{"formula": "WSe2", "sg": "P42/mnm", "xc": "r²SCAN", "electronic DOS in a window of about ±0.4 eV centered on the Fermi energy [states/eV per atom]": 0.611, "frequency of the highest optical mode at Γ in the computed cell [1/cm]": 292.7}